| Formula | System | Theory | Remark | NQCC C_Q for Ga-71 [MHz] |
|---|---|---|---|---|
| underdense amorphous InGaZnO₄ of density 5.24 g/cm³ | Ga atom (bonded to 4 O; 3.53 Å from the defect) at an O vacancy (charge +2; the missing O was bonded to 1 Ga and 2 Zn; nearest metals Zn at 1.9 Å, Zn at 2.0 Å, Ga at 2.2 Å, Zn at 3.3 Å and Ga at 3.5 Å) | LAK on r2SCAN geometries | such values missed their lab check; a learned potential made the glass; the sign means little, as η is near 1 | -20.6 |
| amorphous Ga₂O₃ | Ga atom (bonded to 5 O; 2.42 Å from the defect) at an O vacancy (charge +2; the missing O was bonded to 3 Ga; nearest metals Ga at 2.3 Å, Ga at 2.4 Å, Ga at 2.7 Å, Ga at 3.0 Å and Ga at 3.3 Å) | LAK on r2SCAN geometries | such values missed their lab check; a learned potential made the glass; the sign means little, as η is near 1 | 16.6 |